| Formula | Symmetry | Case | Functional | Result |
|---|---|---|---|---|
| CuPtRhNb | I-4m2 | Fe_Pt, 1 in 8 | r²SCAN | average DOS within approximately ±0.4 eV of the Fermi level 0.458 states/eV per atom; spin polarization near the Fermi level -10.29 %; net spin magnetic moment per cell 1.873 μ_B; largest local spin magnetic moment μ_spin 2.583 μ_B |
| InCuSrSe3 (010) surface | P2_1/m | 10.1 Å film | LDA | calculated Eg 0.9 eV |
| D019 Ti3Sn | P63/mmc | Pt substituting for Sn, 1 in 6 | PBEsol | substitution energy -0.3 eV |
| AlZn2NO2 | Cmc2_1 | - | PBEsol | bulk modulus B 158 GPa |
| Ga3PAs2 | C2221 | (110) surface, 10.6 Å film | HSE06 | mean nearest-neighbour distance 2.430 Å; film thickness measured between the outermost atomic centers 9.618 Å; minimum distance between any two atoms 2.337 Å |
| Co2CaSiP | I4mm | Ru_Co, 1 in 10 | optPBE-vdW | average DOS within approximately ±0.4 eV of the Fermi level 0.587 states/eV per atom |
| Al4RhMg2Ge2 | C2/m | Vac_Al^{0}, 36-atom cell, from the pure elements | PBEsol | defect formation enthalpy ΔHf 1.3 eV |
| Au2AgNa3C6 | C2/m | - | r²SCAN | heat of formation 0.2 eV atom⁻¹ |